Task: estimate the HSE03 result for NiAg7Al8 (space group Pm-3m) (remark: doubtful: the cell and its end members may not have kept one structure).
Answer: E_mix (ref. NiAl and AgAl, both Pm3̄m) 10.07 meV per atom

Q: What does GGA-PBEsol give for a neutral Te vacancy defect (site 3 of 8) in RuMo₂Te₄ (space group P1) (relative to the pure elements, supercell of 28 atoms)?
A: The energy of formation is 2.29 eV.

Q: What does HSE06 hybrid DFT give for a Li substitutional on Cu in Ga₂CuAu₄Sr (space group R3̄m) (on 1 of 4 sublattice sites)?
A: The electronic DOS in a window of about ±0.4 eV centered on the Fermi energy is 0.307 states/eV per atom.

Q: What does PET-MAD-S 1.6 (machine-learned potential) give for AgLi₂AsSe₄ (space group I4̄2m)?
A: The bulk modulus K is 33 GPa.

Task: estimate the r2SCAN meta-GGA result for Ir₅Fe (space group Cmmm).
Answer: a-axis lattice constant 3.835 Å, length of lattice vector b 11.45 Å and length of lattice vector c 3.814 Å

Q: What does HSE12 give for IrRuMo₃W₃ (space group R3)?
A: The electronic DOS in a window of about ±0.4 eV centered on the Fermi energy is 0.686 states/eV per atom.

Task: estimate the r2SCAN+D3(BJ) result for a Br substitutional on Se (site 4 of 5) in Zr₂Hf₂S₃Se₅ (space group P1) (on 1 of 10 sublattice sites).
Answer: a-axis lattice constant 3.705 Å, length of lattice vector b 6.429 Å, length of lattice vector c 12.78 Å, doped-site bond distance d_avg, averaged over the 3 nearest neighbours 2.789 Å and ΔV_atom/V_atom -0.269 %

Task: estimate the MS1 result for a Cd substitutional on In (site 1 of 3) in Ga₃In₃As₂Sb₄ (space group P3m1) (on 1 of 9 sublattice sites) (remark: doubtful: it includes the strain energy of another functional's geometry).
Answer: substitution energy E_sub 0.32 eV

Q: What does GGA-PBEsol give for the (110) surface plane of GaCa₂Si (space group Amm2) (8.9 Å thick)?
A: The electronic DOS in a window of about ±0.2 eV centered on the Fermi energy is 0.565 states/eV per atom.

Q: What does MACE-MPA-0 (machine-learned potential) give for PdIrGe (space group P4/nmm)?
A: The minimum optical phonon frequency ω_min at the Γ point (imaginary modes negative) is 35.77 cm⁻¹.

Task: estimate the r2SCAN meta-GGA result for the (001) surface of Nb2Ru (space group I4/mmm) (19.1 Å film).
Answer: average nearest-neighbor distance 2.730 Å, geometric slab thickness excluding atomic radii 17.47 Å and shortest interatomic distance d_min 2.674 Å

Task: estimate the PET-OMat-S (machine-learned potential) result for In substituting for Zn in ZnTiNb2O8 (space group P2) (1 in 4).
Answer: substitution energy E_sub -0.37 eV

Task: estimate the r2SCAN meta-GGA result for the (112̄0) surface plane of Zr₂C (dizirconium carbide) (space group R3̄m) (8.3 Å thick).
Answer: average nearest-neighbor distance 2.215 Å, geometric slab thickness excluding atomic radii 6.628 Å and shortest interatomic distance d_min 2.147 Å

Task: estimate the r2SCAN meta-GGA result for a Cr substitutional on W in WTa₂Hf₂C₅ (space group R3̄m) (on 1 of 4 sublattice sites) (remark: doubtful).
Answer: substitution energy E_sub -0.49 eV

Q: What does HSE06 hybrid DFT give for the (110) surface of CaAg2TeSe4 (space group Imma) (11.3 Å film)?
A: The calculated band gap is 0.16 eV.

Q: What does GGA-PBEsol give for a Be substitutional on Mg in Bi₂CdMgLi₂ (space group P4̄m2) (on 1 of 4 sublattice sites)?
A: The substitution energy E_sub is 1.54 eV.

Task: estimate the GGA-PBEsol result for the (100) surface plane of Ga₂ZnPdSr (space group I4̄m2) (4.4 Å thick).
Answer: specific surface energy 0.95 J/m^2

Q: What does HSE06 hybrid DFT give for the (101) surface plane of Cs₂TeCl₄I₂ (space group I4/mmm) (12.5 Å thick)?
A: The average nearest-neighbor distance is 2.879 Å, the geometric slab thickness excluding atomic radii is 10.61 Å and the shortest interatomic distance d_min is 2.535 Å.

Task: estimate the PBEsol+DMFT result for a Ta substitutional on vanadium (site 3 of 4) in AgVO₃ (silver vanadium trioxide) (space group P1) (on 1 of 8 sublattice sites).
Answer: largest long-lived d-shell local moment in the paramagnetic state 0.022 μ_B and largest instantaneous d-shell magnetic moment 1.490 μ_B

Task: estimate the GGA-PBEsol result for LaSr₂Te₃ (space group P3̄m1).
Answer: V/N 34.5 Å³/atom

Q: What does r2SCAN meta-GGA give for a Bi substitutional on Te (site 1 of 2) in Zn₅CdS₄Te₂ (space group P3m1) (on 1 of 8 sublattice sites)?
A: The substitution energy E_sub is 1.84 eV.

Task: estimate the GGA-PBEsol result for CuAuCs₂TeSe (space group P1) (remark: doubtful: it relaxed to a cell whose proportions differ from the given one's by over 8%).
Answer: Hill shear modulus 5.33 GPa, Young's modulus (Voigt–Reuss–Hill average) 14.23 GPa, Poisson's ratio (Hill) 0.334, longitudinal wave velocity of the polycrystalline aggregate 2.038 km s⁻¹, aggregate shear-wave velocity VS 1.018 km s⁻¹ and Debye characteristic temperature from elastic data 99.91 K

Task: estimate the HSE12 result for MnMoV₂ (space group Pmma).
Answer: electronic DOS in a window of about ±0.4 eV centered on the Fermi energy 0.424 states/eV per atom

Task: estimate the SevenNet-0 (machine-learned potential) result for the (100) surface plane of NiMgO₃ (space group Pnma) (5.1 Å thick).
Answer: specific surface energy 0.81 J/m^2

Experiment gives YB4 (P4/mbm) a formation enthalpy of -261.7 kJ/mol (UB4 type, 298 K, reaction calorimetry with Pt).
Q: What does optB88-vdW give for YB₄ (yttrium tetraboride) (space group P4/mbm) (remark: doubtful: it includes the strain energy of another functional's geometry)?
A: The formation energy is -0.66 eV per atom.

Q: What does SCAN give for IrSc₆Te₂ (space group P6̄2m)?
A: The electronic DOS in a window of about ±0.4 eV centered on the Fermi energy is 0.977 states/eV per atom.

Task: estimate the HSE06 hybrid DFT result for Pb substituting for Sn (3-fold site) in Sn3O4 (space group P21/c) (1 in 12) (remark: doubtful: it includes the strain energy of another functional's geometry).
Answer: substitution energy E_sub 0.35 eV

Q: What does r2SCAN+SOC give for the (010) surface plane of TaCuRb₂Se₄ (space group Fddd) (17.3 Å thick) (remark: doubtful: it includes the strain energy of another functional's geometry)?
A: The specific surface energy is 0.24 J/m^2.

Task: estimate the HSE06 hybrid DFT result for MgSbSe₂Br (space group C2/m).
Answer: calculated smallest valence-to-conduction band gap at the same k-point 2.317 eV and direction-averaged hole mass mh (harmonic mean) 1.677 m₀

Task: estimate the HSE06 hybrid DFT result for the (110) surface of HfAu5Zn4 (space group P4/mmm) (4.4 Å film) (remark: doubtful: it includes the strain energy of another functional's geometry).
Answer: specific surface energy 0.99 J/m^2

Task: estimate the r2SCAN meta-GGA result for a Se substitutional on O (3-fold site) in fergusonite lutetium orthoniobate (space group C2/c) (on 1 of 16 sublattice sites).
Answer: substitution energy E_sub 5.69 eV

Task: estimate the AM05 result for a neutral In vacancy defect (site 1 of 3) in In₃Sc₂N₅ (space group R3m) (30 atoms/cell).
Answer: calculated energy gap between occupied and unoccupied states 0.173 eV